Computed values

* ordered In$_{0.25}$Al$_{0.75}$As$_{0.75}$Sb$_{0.25}$ [No. 8]: PBEsol CBM effective mass 0.09 m_0
* ordered Ga$_{1.5}$Al$_{0.5}$BP$_{3}$ [No. 8]: r²SCAN CBM effective mass 0.37 m_0